DD-r2SCANH with spin-orbit coupling predicts that LiBiO$_{2}$ [P2/c] has a computed VBM–CBM gap of 4.06 eV. DFT-HSE06 gives KAcSn$_{2}$O$_{6}$ [R32] a computed VBM–CBM gap of 3.11 eV. DFT-HSE06 gives Cs2AlH5 [P4/mmm] a computed VBM–CBM gap of 3.16 eV. r2SCANh predicts that Y3CuO6 [P-1] has a computed VBM–CBM gap of 2.00 eV. DFT-r2SCAN predicts that Li2CdPd2O4 [C2/m] has a computed VBM–CBM gap of 0.99 eV. DFT-HSE06 predicts that Pb$_{3}$Bi$_{2}$Te$_{6}$ [R$\bar{3}$m] has a computed VBM–CBM gap of 0.99 eV. GW (G0W0@r2SCAN) predicts that Ba2SiAs4 [I-42d] has a computed VBM–CBM gap of 1.38 eV. DD-r2SCANH with spin-orbit coupling gives Cd$_{5}$(BO$_{3}$)$_{3}$F [Cm] a computed VBM–CBM gap of 4.83 eV. DFT-HSE06 gives Te$_{3}$O$_{5}$F$_{2}$ [P2$_{1}$] a computed VBM–CBM gap of 4.26 eV. DFT-r2SCAN gives AlAsO4 [Cmmm] a computed VBM–CBM gap of 2.32 eV. DD-RSH-CAM with spin-orbit coupling gives Mg$_{3}$In$_{2}$N$_{4}$ [P$\bar{3}$m1] a computed VBM–CBM gap of 1.35 eV. r2SCAN+rVV10 gives Sn$_{2}$SeI$_{2}$ [R$\bar{3}$m] a computed VBM–CBM gap of 0.83 eV. DFT-HSE06 predicts that RbGeI$_{3}$ [P2$_{1}$2$_{1}$2$_{1}$] has a computed VBM–CBM gap of 2.80 eV. DFT-HSE06 gives In2GeI4 [Pbam] a computed VBM–CBM gap of 2.10 eV. r2SCAN+rVV10 gives Rb2AgBi [P63/mmc] a computed VBM–CBM gap of 0.00 eV. DFT-r2SCAN predicts that MgCuP [Pnma] has a computed VBM–CBM gap of 0.21 eV. DFT-PBEsol gives PdOsP$_{2}$Se$_{2}$ [P2$_{1}$] a computed VBM–CBM gap of 0.24 eV. G0W0 with spin-orbit coupling gives Na6MgCH4I8 [F-43m] a computed VBM–CBM gap of 5.68 eV. DFT-HSE06 gives SiCH2Br2 [Cc, no. 9] a computed VBM–CBM gap of 6.02 eV. r2SCAN+rVV10 gives Cu2C6N5H4Br [Cc] a computed VBM–CBM gap of 1.34 eV. DFT-HSE06 gives LiSbO$_{3}$ [R3c] a computed VBM–CBM gap of 3.78 eV. DFT-HSE06 gives CsScTi2O6 [Imm2] a computed VBM–CBM gap of 4.47 eV. DFT-HSE06 gives AgSbSe$_{2}$ [R$\bar{3}$m] a computed VBM–CBM gap of 0.27 eV. In the lab, AgSbSe2 (Fm-3m) shows a band gap of 0.58 eV (298 K). DFT-HSE06 gives NaAlTe$_{2}$ [Fdd2] a computed VBM–CBM gap of 3.02 eV.